{"formula": "CsTiO(OH)3", "sg": "R-3m", "xc": "HSEsol", "calculated energy gap [eV]": 6.54}
{"formula": "hexagonal YGaO3", "sg": "P6_3cm, hexagonal", "case": "neutral O vacancy", "xc": "r²SCAN", "change in net magnetic moment per vacancy [μB]": 0.00}